Computed values

We ran DFT-HSE06 on the (001) surface of Hf2CuSi4 (Cmcm) (9.1 Å film) and found that its calculated band-gap energy is 0.00 eV.
We ran DFT-PBEsol on GaAlBAs3 (Pm) and found that its calculated band-gap energy is 0.43 eV.
When NiRuWSi3 (11-20) (No. 160) (t_film = 5.8 Å) is calculated with r²SCAN+rVV10, the calculated band-gap energy is 0.00 eV.
We ran WC on stage-1 LiC6 (10-10) (t_film = 3.7 Å) and found that its calculated band-gap energy is 0.00 eV. As measured, bulk LiC6 (P6/mmm) has a band gap of 0 eV (a metal, no gap).